formula	system	functional	remark	relaxed d_min(vac–Rh) [angstrom]	relaxed d_min(vac–N) [angstrom]	relaxed d_min(vac–Al) [angstrom]	relaxed d_min(N–Rh) for the moved N [angstrom]	relaxed d_min(N–Al) for the moved N [angstrom]
a shorted capacitor of wurtzite AlN (0001) between RhAl(110) electrodes	8 cation planes thick, CsCl-type RhAl strained to fit the film, abrupt single-domain model, polarized from bottom to top, with one N moved from the film's outermost layer into the electrode at the top interface, one per 83 Å², neutral cell	r2SCAN+rVV10	not checked against measurements; the electrode is strained by up to 6.4%	2.69	2.97	1.74	2.07	1.88